Calculated properties

crystal; space group; case; lab value; theory; calculated energy band gap [eV]
LaAgCuZn3; P-6m2; -; -; HSE06; 0.00
rhombohedral La₂MnNiO₆; -; -; La2MnNiO6 (phase not stated): band gap 1.08 eV (direct); HSE06; 2.94
TeBiI; #156; -; optical gap 0.39 eV (295 K, absorption); HSE06+D3(BJ); 1.71
TeSeO₆; #148; -1.2% uniaxial strain parallel to [0001]; -; r2SCAN; 1.65
ZnAu2Al; P63/mmc; -; -; HSE06; 0.00
2H delafossite CuAlO₂; -; -; -; HSE06; 3.51
SrMgZnGa₂; #119; pressure: 3 GPa; -; PBEsol; 0.00
CaCo₂Si₂; #139; +3% [110] uniaxial strain, lateral dimensions fixed; -; r2SCAN; 0.00